Computed values

formula & symmetry & system & functional & result \\
\hline
zinc-blende BeO & - & (110) surface & r2SCAN & γ$_{surf}$ 1.66 J m-2 \\
PdLa$_2$S$_5$ & Pnma & non-spin-polarized & r2SCAN+rVV10 & E$_f$ -1.58 eV atom⁻¹ \\
W$_7$Mg$_3$N$_{12}$ & R$\bar{3}$ & - & r2SCAN & ρ 11.33 g/cm³; signed distance to the hull of all other phases (positive above) 2 meV/atom; cohesive energy per atom 6.22 eV atom⁻¹; electronic DOS g(E$_F$) 0.02 per eV per atom \\
Bi$_2$S$_5$ & P1 & - & r2SCAN+rVV10 & magnetic moment 0.00 μB per atom \\